Simulation summary

r2SCAN+D4 gives Ta₅₂SiSe₂₆ (P4) a magnetization M of 0.00 μB/atom. r2SCAN+rVV10 predicts that Cs₅Ba₄Ta₄O₁₆ (cesium barium tantalum oxide) (Cmmm) has a magnetization M of 0.00 μB/atom.